Q: What does PET-OMat-S (machine-learned potential) give for a Ta-for-Th substitution (TaTh) in cubic Sc3ThAs4 (#221) (1 of 4 replaced)?
A: The energy of substitution is 1.48 eV.

Task: estimate the r2SCAN+SOC result for a Hf-for-vanadium substitution (Hf_{V}) (3-fold site) in orthorhombic V5B2Si (#69) (1 of 20 replaced) (remark: doubtful: it includes the strain energy of another functional's geometry).
Answer: energy of substitution 1.04 eV

Task: estimate the DFT (LDA) result for a Cl-for-I substitution (ClI) in demicheleite-(I) (bismuth sulfoiodide) (1 of 8 replaced) (remark: doubtful: it includes the strain energy of another functional's geometry).
Answer: energy of substitution -0.32 eV

Q: What does DFT (LDA) give for a Bi-for-Pt substitution (BiPt) in rhombohedral PtCdF6 (#148) (1 of 4 replaced) (remark: doubtful: it includes the strain energy of another functional's geometry)?
A: The energy of substitution is -2.87 eV.